First-principles data

Within r²SCAN, YAg3S3 (space group R-3) is found to have a band-gap shift per unit pressure of 56.0 meV/GPa, a computed slope of E_g versus the natural logarithm of volume of -3.92 eV, a computed direct band gap deformation potential ∂E_g,dir/∂ln V of -3.92 eV and a bulk modulus B of 70.1 GPa.
Within r2SCAN+rVV10, C₁₂H₂₄N₁₀O₈Zn (space group P1̄) is found to have a band-gap shift per unit pressure of -61.5 meV/GPa, a computed slope of E_g versus the natural logarithm of volume of 1.32 eV, a computed direct band gap deformation potential ∂E_g,dir/∂ln V of 1.21 eV and a bulk modulus B of 21.5 GPa.
MgCdTe2 (space group P3m1) was studied in r2SCAN+rVV10, where its band-gap shift per unit pressure equals -48.1 meV/GPa, its computed slope of E_g versus the natural logarithm of volume equals 1.77 eV, its computed direct band gap deformation potential ∂E_g,dir/∂ln V equals -2.12 eV and its bulk modulus B equals 36.8 GPa.
Within r²SCAN, AgInS₃Ti (space group Cmcm) is found to have a band-gap shift per unit pressure of -37.7 meV/GPa, a computed slope of E_g versus the natural logarithm of volume of 2.03 eV, a computed direct band gap deformation potential ∂E_g,dir/∂ln V of 2.03 eV and a bulk modulus B of 53.9 GPa.
Within r2SCAN+rVV10, AuLa₃Se₇Sn (space group P6₃) is found to have a band-gap shift per unit pressure of -8.0 meV/GPa, a computed slope of E_g versus the natural logarithm of volume of 0.45 eV, a computed direct band gap deformation potential ∂E_g,dir/∂ln V of 0.47 eV and a bulk modulus B of 57.0 GPa.
ordered Sr₀.₅Ca₀.₅S (space group R3̄m) was studied in r2SCAN+rVV10, where its band-gap shift per unit pressure equals -37.8 meV/GPa, its computed slope of E_g versus the natural logarithm of volume equals 2.21 eV, its computed direct band gap deformation potential ∂E_g,dir/∂ln V equals 1.82 eV and its bulk modulus B equals 58.4 GPa.
AlCl₈Nb (space group Cmcm) was studied in r2SCAN+rVV10, where its band-gap shift per unit pressure equals -40.0 meV/GPa, its computed slope of E_g versus the natural logarithm of volume equals 0.43 eV, its computed direct band gap deformation potential ∂E_g,dir/∂ln V equals 0.75 eV and its bulk modulus B equals 10.8 GPa.
C₂₆H₃₁NO₃ (space group P1) was studied in r2SCAN+rVV10, where its band-gap shift per unit pressure equals -4.5 meV/GPa, its computed slope of E_g versus the natural logarithm of volume equals 0.06 eV, its computed direct band gap deformation potential ∂E_g,dir/∂ln V equals 0.04 eV and its bulk modulus B equals 12.8 GPa.
F₆LiOs (space group R3̄) was studied in r²SCAN, where its band-gap shift per unit pressure equals -15.9 meV/GPa, its computed slope of E_g versus the natural logarithm of volume equals 0.26 eV, its computed direct band gap deformation potential ∂E_g,dir/∂ln V equals 0.19 eV, its volume dependence of the magnetic moment, ∂ln m/∂ln V equals 0.01 and its bulk modulus B equals 16.4 GPa.
InO₈P₂Ta (space group C2/m) was studied in r²SCAN, where its band-gap shift per unit pressure equals -194 meV/GPa, its computed slope of E_g versus the natural logarithm of volume equals 4.46 eV, its computed direct band gap deformation potential ∂E_g,dir/∂ln V equals 5.00 eV and its bulk modulus B equals 23.0 GPa.
Ba2SrSi6O12N2 (space group P-3) was studied in r²SCAN, where its band-gap shift per unit pressure equals 35.4 meV/GPa, its computed slope of E_g versus the natural logarithm of volume equals -2.79 eV, its computed direct band gap deformation potential ∂E_g,dir/∂ln V equals -3.82 eV and its bulk modulus B equals 78.8 GPa.
CoSb2O4 (space group P42/m) was studied in r2SCAN+U, where its band-gap shift per unit pressure equals -88.7 meV/GPa, its computed slope of E_g versus the natural logarithm of volume equals 5.11 eV, its computed direct band gap deformation potential ∂E_g,dir/∂ln V equals 3.75 eV, its volume dependence of the magnetic moment, ∂ln m/∂ln V equals 0.01 and its bulk modulus B equals 57.6 GPa.